GaAl5P5As in Cm (-2% (001) biaxial strain) was studied in DFT-HSE06, where its theoretical E_gap equals 1.87 eV.
Within DFT-r2SCAN, In2SbTe in P4/mmm (remark: without LO-TO splitting) is found to have a highest phonon wavenumber at q = 0 (without LO–TO splitting) of 138 1/cm.
Within DFT-HSE06, BeCu2SnSeS3 in P1 (at 10 gigapascals) is found to have a first-shell S bond distance (max.) of 2.374 Å and a relative change in volume ΔV/V0 of -10.08 %.
MgZnHgO3 in P2/m (ε = +2% along [001], all other strain components zero) was studied in DFT-r2SCAN, where its strain energy per atom equals 5.354 meV atom⁻¹ and its axial stress under uniaxial loading (tensile positive) equals 7.122 GPa.